compound & space group & method & calculated direct band gap [eV] \\
\hline
Mg2SO4 & P2/c & HSEsol & 1.784 \\
Cd$_{4}$Te$_{2}$SSe & Cm & evGW0@r2SCAN & 1.442 \\